Simulation summary

SevenNet-0+D3(BJ) (machine-learned potential) predicts that ordered Cs$_{0.5}$Li$_{0.5}$AgTe [P-3m1, trigonal] has a lowest Γ-point phonon frequency excluding acoustic modes (imaginary reported as negative) of 23.55 cm-1.